Computed values

## bare Ir(111), surface Ir atom (bonded to 9 Ir, and to Zn of the adsorbate; level with the adsorbate-free surface's top heavy atom; one of 3 alike) beside reacted ZnEt2 (split into C2H5Zn (on Ir) and C2H5 (on Ir)), coverage 0.98 per nm²
r2SCAN ΔSCF on r2SCAN+rVV10 geometries results
remark: its lab check passed, but had no case like this; other products may be lower
core-level Ir 4f7/2 binding energy (from the Fermi level, calibrated to one measured line): 60.32 eV
core-level Ir 4f7/2 binding-energy shift (relative to the substrate's own line): -0.48 eV
initial-state part of the Ir 4f7/2 shift (relative to the substrate's own line): -0.53 eV
final-state (screening) part of the Ir 4f7/2 shift (relative to the substrate's own line): 0.05 eV